crystal	space group	theory	magnetic moment [μB/atom]	measured
Zr₂PON	Pmma	r2SCAN+rVV10	0.00	-
cubic GaV₄S₈	-	GGA-PBEsol	0.00	saturation moment per atom = 0.062 μB